First-principles data

According to OFR2, NiPt2Fe (P4/mmm, tetragonal) (uniaxial [001] strain of -2.25%, laterally clamped) has a magnetic moment of 1.19 μB per atom.
At the LDA level, V3Ti (P4/mmm, tetragonal) (same cell size and shape as TiNb3) shows a magnetic moment of 0.00 μB per atom.
At the HSE06+SOC level, CuGdO2 (P6_3/mmc, hexagonal) shows a magnetic moment of 1.74 μB per atom.
At the vdW-DF2 level, L21 AlNi2Mn shows a magnetic moment of 1.00 μB per atom.
At the GGA-PBEsol level, GdNaSe2 (R-3m, rhombohedral) ((0001)-plane biaxial strain: -1.6%) shows a magnetic moment of 1.75 μB per atom.
At the rev-vdW-DF2 level, Ba2RuAlO6 (Fm-3m) (+3% shear strain between [110] and [001]) (remark: not the ground state) shows a magnetic moment of 0.29 μB per atom.
At the BEEF-vdW level, Pd9AlMn2 (P-3m1, trigonal) shows a magnetic moment of 0.75 μB per atom.
According to optB88-vdW, VHf2Se4Te2 (P3m1, trigonal) (same cell size and shape as Hf2SnSe4Te2) has a magnetic moment of 0.14 μB per atom.